Computed values

Calculations on SrNi2Ge2 (space group I4/mmm) (on the lattice of CaNi2Ge2) with DFT-PBEsol yield a nearest-neighbor distance averaged over all atoms of 2.484 Å and an average of the 16 shortest interatomic distances from the Sr site of 3.170 Å.

With PBE+D3, we obtain for Li$_3$Bi (space group P6$_3$/mmc) (under uniaxial strain of -2.4% in the [0001] direction) an effective mass of electrons of 0.27 m₀.